Calculated properties

At the PBE level, gallium replacing germanium in GeSi$_3$C$_3$Sn in P3m1 (1 out of 4) (remark: doubtful) shows a ΔE$_{sub}$ of -0.2 eV.